Within DFT-r2SCAN, Ga3As2Sb (10-10) [P31m] (12.3 Å film) is found to have an ionization potential of 5.01 eV. Within HISS, ZnNiCoTi (110) [F-43m] (4.1 Å film) is found to have a calculated band gap of 0.00 eV. AlFeLa2O6 [I4/m] was studied in DFT-HSE06 (remark: not the ground state), where its formation energy equals -3.07 eV/atom. Within TM, Hf5ZrC3N3 [P3m1] is found to have a density of states within about 0.4 eV of the Fermi level of 0.220 states/eV per atom. Within AM05, the (001) surface of rock-salt ZrN [Fm-3m] (9.1 Å film) is found to have a density of states within about 0.2 eV of the Fermi level of 0.393 states/eV per atom. Ni substituting for Cu in CuYOSe [P4/nmm] (1 in 8) was studied in DFT-PBEsol, where its net spin moment of the cell equals 0.983 μB and its largest spin moment on one atom equals 0.539 μB. Ga6Mg2Ba [Immm] was studied in PET-OMat-S (machine-learned potential), where its lowest optical phonon at the zone centre (negative if imaginary) equals 43.81 cm⁻¹. Ga substituting for Al (site 1 of 2) in thiogallate-type cadmium aluminum selenide (1 in 10) was studied in DFT-r2SCAN, where its substitution energy equals 0.82 eV.